DFT results

r²SCAN run on Al3GdPd2 (P6/mmm), (11-20) facet finished: work function = 4.2 eV
r²SCAN+rVV10 run on BaCu2Zn3 (Cmcm), (1 1 0) facet finished: work function = 2.8 eV